Task: estimate the r2SCAN result for Sc2Bi (P63/mmc) (no spin).
Answer: ΔH_f -0.5 eV/atom